First-principles data

CuFe$_4$Hf (F$\bar{4}$3m) by PET-OMat-S (machine-learned potential) -> compression modulus 132 GPa
Ca$_2$O$_6$SnTa (R3) by MACE-MPA-0 (machine-learned potential) -> compression modulus 95 GPa
CrPV (P$\bar{6}$2m) by MACE-MPA-0 (machine-learned potential) -> compression modulus 204 GPa
Ga$_4$NbRh$_6$Ti (Cmmm) by PBEsol -> compression modulus 221 GPa
La$_6$PSb$_3$Se$_2$ (C2/m), with the lattice vectors of La$_6$As$_3$PSe$_2$ by r2SCAN -> compression modulus 90 GPa
TiCu4Cd (F-43m) by MACE-MPA-0 (machine-learned potential) -> compression modulus 112 GPa
BiO$_6$PPb (P312), with the lattice vectors of BaBiPO$_6$ by SevenNet-0 (machine-learned potential) -> compression modulus 69 GPa
Co$_4$Mo$_3$ (I4/mmm) by EAM (force field) (remark: doubtful: it relaxed to a cell whose proportions differ from the given one's by over 8%) -> compression modulus 167 GPa
AlCr$_2$LuO$_6$ (R3), with the lattice vectors of ScCr$_2$AlO$_6$ by HSE06 -> compression modulus 255 GPa
Cu$_2$MgO$_6$Zn$_3$ (P31m) by MACE-MPA-0 (machine-learned potential) -> compression modulus 123 GPa
AlInS$_2$ (R$\bar{3}$m) by SevenNet-0 (machine-learned potential) -> compression modulus 51 GPa
AlGaPTa$_6$ (P$\bar{6}$) by MACE-MPA-0 (machine-learned potential) -> compression modulus 200 GPa
Al$_5$IrNiRu$_3$ (P4mm) by SevenNet-l3i5 (machine-learned potential) -> compression modulus 201 GPa
AlCoNi$_5$ (I4mm) by PET-OMat-S (machine-learned potential) -> compression modulus 186 GPa
Ag$_6$In$_2$SbSn (P$\bar{6}$m2) by SevenNet-0 (machine-learned potential) -> compression modulus 65 GPa
chalcopyrite CdGeAs2 (I-42d) by PBEsol -> compression modulus 62 GPa; vs experiment: bulk modulus = 70 GPa